First-principles data

| Crystal | Symmetry | Case | Method | Ionization potential [eV] |
|---|---|---|---|---|
| KSb2Se4 | P-1 | (10-1) surface | r²SCAN+rVV10 | 4.35 |
| BaSrLaBiO6 | P-1 | (1-12) surface | r²SCAN+rVV10 | 4.89 |
| γ-nickel orthosilicate | - | (100) surface plane | r²SCAN+U | 6.82 |
| KNa₂BN₂ | I4/mmm | (101) surface plane | r²SCAN+rVV10 | 1.99 |
| Hg2TeS | Pna21 | (320) surface | r²SCAN+rVV10 | 5.39 |
| Sr(SCN)₂ (strontium thiocyanate) | C2/c | (100) surface plane | DFT (r2SCAN) | 6.67 |
| ordered Ba₀.₅Ca₀.₅O | Pnma | (102) surface plane | DFT (r2SCAN) | 3.33 |
| Cu3TaTe2Se2 | Cmm2 | (110) surface | r²SCAN+rVV10 | 4.60 |